r2SCAN meta-GGA predicts that a randomly mixed alloy of LuₓSc₁₋ₓVO₄ (x = 0.375) in #141 has a mean nearest neighbour distances (Lu–O) of 2.31 Å and a mean nearest neighbour distances (Sc–O) of 2.26 Å.
r2SCAN+rVV10 predicts that a randomly mixed alloy of HgₓZn₁₋ₓSe (x = 0.114) in #216 has a mean nearest neighbour distances (Hg–Se) of 2.63 Å and a mean nearest neighbour distances (Zn–Se) of 2.45 Å.
r2SCAN meta-GGA predicts that a randomly mixed alloy of InLuO₃ in #206 has a mean nearest neighbour distances (In–O) of 2.20 Å and a mean nearest neighbour distances (Lu–O) of 2.23 Å.
r2SCAN+U gives a randomly mixed alloy of VₓTi₁₋ₓO₂ (x = 0.75) in #62 a mean nearest neighbour distances (V–O) of 1.94 Å and a mean nearest neighbour distances (Ti–O) of 1.96 Å.
r2SCAN meta-GGA predicts that a randomly mixed alloy of Cu₂Cd₀.₅Mn₀.₅SiSe₄ in #31 has a mean nearest neighbour distances (Cd–Se) of 2.66 Å and a mean nearest neighbour distances (Mn–Se) of 2.56 Å.
r2SCAN meta-GGA gives a random alloy of Ga1.75Ag0.25O3 in C2/m a mean nearest neighbour distances (Ga–O) of 1.95 Å and a mean nearest neighbour distances (Ag–O) of 2.10 Å.
r2SCAN+rVV10 predicts that a randomly mixed alloy of HfₓZr₁₋ₓSe₃ (x = 0.65) in #11 has a mean nearest neighbour distances (Hf–Se) of 2.76 Å and a mean nearest neighbour distances (Zr–Se) of 2.78 Å.
r2SCAN+rVV10 gives a random alloy of Cd0.629Zn0.371Se in F-43m a mean nearest neighbour distances (Cd–Se) of 2.63 Å and a mean nearest neighbour distances (Zn–Se) of 2.46 Å.